Simulation summary

compound  system  functional  remark  shortest bond length between adsorbate Ru and surface Ru [angstrom]
(benzene)(1,3-cyclohexadiene)ruthenium adsorbed on bare Ru(0001)  not dissociated, surface concentration 0.99E14 cm-2  vdW-DF2  partly dissociated, with a bond stretched by over 18%; at best metastable, as a reacted form is lower in r2SCAN+rVV10  2.40